DFT results

ZrTaV₂O₆ [R3] was studied in r2SCAN meta-GGA, where its calculated electronic band gap equals 0.0 eV.